According to optB88-vdW//rev-vdW-DF2, the reaction RhCp(CO)2(g) + 1/2 chd(g) → Rh(s) + 1/2 C6H6(g) + CpH(g) + 2 CO(g) (chd: 1,3-cyclohexadiene) (remark: this method missed its lab check, putting depositions too far uphill) has an electronic energy change of the reaction, ΔE of 1.15 eV, a thermodynamic driving force as ΔG of reaction at 200 °C, each gas at 1 bar of -0.31 eV, a thermodynamic driving force as ΔG of reaction at 300 °C, each gas at 1 bar of -0.59 eV and a thermodynamic driving force as ΔG of reaction at 400 °C, each gas at 1 bar of -0.86 eV.

According to r2SCAN+rVV10, a rearranged form of fluorinated β-Ga2O3(010), with terminal F and bridging F, after replacing 0.7 O per nm² by 2 F each (1.37 nm² supercell) has a n_bb,broken per simulation cell of 0.0.

At the r2SCAN+rVV10 on r2SCAN geometries level, amorphous Ta2O5 with one added Ru atom (charge q = +3, average of all cells) (remark: not checked against measurements; a learned potential made the glass; a lower path may be missing) shows an overall barrier to travel 10 Å from the most stable position of 2.41 eV.

At the PBEsol + defect scattering theory level, C on Si's site in Zr2Si [I4/mcm] (remark: not checked against measurements) shows an average residual resistivity per at.% over crystal directions, dilute limit of 5.62 μΩ cm per at.%.

According to rev-vdW-DF2//r2SCAN+rVV10, the reaction Si2H6(g) → SiH3* + SiH3* (dissociative adsorption; the two halves go to facing atoms of two dimer rows) at whichever two nearby dimer atoms give the lowest path (bare Si and bare Si) on clean Si(001)-2×1, strained by −3.0% in its plane (2.22 nm² cell) (remark: not checked against measurements; a state with two lone dangling bonds may have a lower, spin-polarized form) has a reaction energy relative to the separated reactants of -1.65 eV.

At the rev-vdW-DF2 level, an adlayer of ScCp on Al/Sc-terminated Al3Sc(111) (supercell area of 1.16 nm²) shows a WF at 3.4 per nm² of 3.42 eV, an average net Bader charge on each adsorbate at 3.4 nm^-2 of 0.61 e, a WF at 4.3 per nm² of 3.10 eV, an average net Bader charge on each adsorbate at 4.3 nm^-2 of 0.42 e, a WF at 5.2 per nm² of 3.31 eV and an average net Bader charge on each adsorbate at 5.2 nm^-2 of 0.52 e.

According to r²SCAN, a Sn dopant on a Ti site in titanium disilicide (TiSi2) [Fddd, #70] (chemical potentials bounded by the elemental phases or spontaneous vacancy formation, competing compounds not considered) (remark: not checked against measurements) has a Sn impurity formation energy in the Ti-rich limit, referenced to bulk Sn of 4.85 eV and a Sn impurity formation energy in the Si-rich limit, referenced to bulk Sn of 3.26 eV.

At the r²SCAN level, a Mg dopant on a Li site in rhombohedral lithium niobate [R3c, #161] shows a magnesium Bader net charge at a total defect charge of +1 of 1.76 e.